* clean (-111)-oriented monoclinic ZrO2 surface, surface Zr atom (bonded to 6 O, and to I of the adsorbate; 1.4 Å below the adsorbate-free surface's top heavy atom; one of 4 alike) beside reacted TiI4 (split into I3Ti (on O and Zr) and I (on Zr)), 0.75 nm⁻² coverage: HSE06 ΔSCF on r2SCAN+rVV10 geometries (remark: its lab check passed, but had no case like this; its calibration, in a metal, may not carry over; other products may be lower; less sure for a transition metal in a compound) E_B(Zr 3d5/2) (adsorbate-free surface E_vac = 0, calibrated to one experimental line) 186.82 eV